1. isolated scandium adatom on an unsupported 2H-WSe$_2$ monolayer: r2SCAN+rVV10 ground-state charge for electron chemical potential at midgap 1 e
2. substitutional Mg on the B site (Mg_B) in freestanding monolayer h-BN: dielectric-dependent range-separated hybrid r2SCAN ground-state charge for electron chemical potential at midgap -1 e, highest thermodynamically stable charge state 1 e, minimum stable charge state -1 e